DFT results

ScHf5N5 (C2/m); anisotropic Eliashberg theory in r2SCAN; superconducting transition temperature from anisotropic Eliashberg theory with the r2SCAN functional 2.3 K
SiTe2 (silicon ditelluride) (C2/c); r2SCAN's bands fitted to HSE06's (with spin-orbit coupling); Eg used (HSE06+SOC) 1.08 eV
Ag2CdSiS4 (Pc), temperature: 300, grain: 20; Boltzmann equation in r2SCAN; mean κ_lat at T = 300 K obtained by solving the phonon Boltzmann equation with r2SCAN force constants 0.50 W/mK; lattice thermal conductivity along the least conductive direction at 300 K (BTE, r2SCAN) 0.47 W/mK; anisotropy factor κ_lat(max)/κ_lat(min) at T = 300 K from the BTE with the r2SCAN meta-GGA 1.16; average relative linewidth ⟨Γ/ω⟩ at 300 K from the r2SCAN phonon Boltzmann equation 5.91 %; wave-like tunneling fraction of the lattice thermal conductivity at 300 K from the Boltzmann transport equation with r2SCAN 29.31 %; r2SCAN orientationally averaged lattice thermal conductivity κ_lat for 20 nm grains at 300 K 0.327 W/mK
ScAs5O14 (Pnma); DFT-r2SCAN; density 3.92 g/cm3; decomposition energy ΔEd (compound minus competing phases) 87 meV atom⁻¹; cohesive energy Ec 4.41 eV per atom